First-principles data

plasma-free ALD of Ru metal on Ru(0001) by successive pulses of RuH2(PF3)4, O2 and NH3, doses: 10 Pa for 2 s then 100 Pa for 10 s then 100 Pa for 10 s, with 5 s purges by a mean-field microkinetic model on r2SCAN+rVV10//rev-vdW-DF2 (worse than guessing on published processes) (remark: this model missed its lab check; unlimited, CVD-like growth from an endless supply of gas, with solid RuO2 favoured; not yet steady) -> net Ru growth per cycle (100 °C) 0.28 atoms/nm², net Ru growth per cycle (200 °C) 0.41 atoms/nm²